Within rMS-RPBEl, monoclinic Hf2ZrTi3Al6 (C2/m) is found to have a formation energy of -0.40 eV per atom.

Within PET-MAD-S 1.6 (machine-learned potential), rhombohedral La2GaTe (R-3m) is found to have a formation energy of -1.16 eV per atom.

cubic SrLaZnIn (F-43m) was studied in DFT (r2SCAN), where its formation energy equals -0.42 eV per atom.

Within DFT (LDA), tetragonal LaWN2 (P4/mmm) is found to have a formation energy of -1.38 eV per atom.

Ti2NbC2Si (P-6m2) was studied in DFT-PBEsol, where its formation energy equals -0.84 eV per atom.

Within hybrid DFT (HSE06), tetragonal Ta3Ga (P4/mmm) is found to have a formation energy of -0.22 eV per atom.

Within hybrid DFT (HSE06), orthorhombic Pb2CGe (Fmm2) (remark: doubtful: it includes the strain energy of another functional's geometry) is found to have a formation energy of 0.66 eV per atom.

trigonal Ti2TaAlC2 (P3m1) was studied in DFT (LDA) (remark: doubtful: it includes the strain energy of another functional's geometry), where its formation energy equals -0.84 eV per atom.

Within r2SCAN+SOC, orthorhombic Ca2Ga2In (Immm) is found to have a formation energy of -0.50 eV per atom.

HfTiGa2 (P4/mmm) was studied in DFT (r2SCAN), where its formation energy equals -0.48 eV per atom.

tetragonal CsInS2 (I4/mcm) was studied in optB88-vdW, where its formation energy equals -1.20 eV per atom.

Within DFT (r2SCAN), orthorhombic Hg4SSeTe2 (Amm2) is found to have a formation energy of -0.20 eV per atom.

Within optB88-vdW, tetragonal CaZrPd2 (P4/mmm) is found to have a formation energy of -0.71 eV per atom.

Within AM05, B5P2As2Sb (Imm2) (remark: doubtful: it includes the strain energy of another functional's geometry) is found to have a formation energy of -0.05 eV per atom.

Within WC, LaNiCu2 (R3m) is found to have a formation energy of -0.12 eV per atom.

Within rVV10, trigonal Hf2SnSe6 (P-3m1) is found to have a formation energy of -0.95 eV per atom.